Computed values

Within DFT-r2SCAN, MgAg2ZnGa2 (space group P21/m, monoclinic) is found to have an unscreened Drude ħω_p of 4.60 eV, a minimum unscreened plasma energy over polarizations of 4.17 eV, a lowest plasmon energy of 11.31 eV, a −ε1/ε2 at 633 nm of 0.48, a solar-weighted absorptance of an optically thick sample of 30 % and a daylight transmission at 10 nm thickness of 14 %. Within DFT-r2SCAN, CaYCu4 (space group Immm, orthorhombic) is found to have an unscreened Drude ħω_p of 5.02 eV, a minimum unscreened plasma energy over polarizations of 4.25 eV, a lowest plasmon energy of 11.49 eV, a −ε1/ε2 at 633 nm of 1.1, a solar-weighted absorptance of an optically thick sample of 32 % and a daylight transmission at 10 nm thickness of 41 %.